{"compound": "tetragonal PtCs2H4", "space_group": "I4/mmm", "method": "r2SCAN", "remark": "doubtful", "orientationally averaged effective hole mass (harmonic average) [m0]": 6.125}
{"compound": "trigonal Ti3HfSi2C6", "space_group": "P3m1", "method": "GLLB-SC", "orientationally averaged effective hole mass (harmonic average) [m0]": 2.591}
{"compound": "monoclinic AlInS3", "space_group": "C2/m", "method": "r2SCAN+D3(BJ)", "orientationally averaged effective hole mass (harmonic average) [m0]": 2.065}
{"compound": "Na2AgPO4", "space_group": "I-42m", "method": "PBEsol+D3(BJ)", "orientationally averaged effective hole mass (harmonic average) [m0]": 1.666}
{"compound": "tetragonal AgK2PO4", "space_group": "I-42m", "method": "PBEsol", "orientationally averaged effective hole mass (harmonic average) [m0]": 1.752}
{"compound": "BaSr2ZnSi2O8", "space_group": "P-3m1", "method": "r2SCAN+rVV10", "remark": "doubtful", "orientationally averaged effective hole mass (harmonic average) [m0]": 3.457}
{"compound": "trigonal Ga5InP3As3", "space_group": "P3m1", "method": "PBEsol", "remark": "doubtful: the gap is so narrow that the bands may be inverted", "orientationally averaged effective hole mass (harmonic average) [m0]": 0.148}
{"compound": "rhombohedral LaNaTe2", "space_group": "R-3m", "method": "LDA", "orientationally averaged effective hole mass (harmonic average) [m0]": 0.670}
{"compound": "cubic Al2RuTi", "space_group": "F-43m", "method": "TASK", "orientationally averaged effective hole mass (harmonic average) [m0]": 0.578}
{"compound": "monoclinic W2Se2STe", "space_group": "Cm", "method": "vdW-DF-C09", "remark": "doubtful", "orientationally averaged effective hole mass (harmonic average) [m0]": 2.123}
{"compound": "monoclinic Mg2CaBaSr2P2As2", "space_group": "Cm", "method": "r2SCAN", "orientationally averaged effective hole mass (harmonic average) [m0]": 0.582, "maximum zone-centre vibrational frequency of the computational cell [1/cm]": 331.9, "ΔE_mix vs. Cmc21 SrCaMgPAs and Cmc21 SrBaMgPAs [meV atom⁻¹]": 16.09}
{"compound": "orthorhombic Si2CSn", "space_group": "Fmm2", "method": "mBJ", "orientationally averaged effective hole mass (harmonic average) [m0]": 0.301}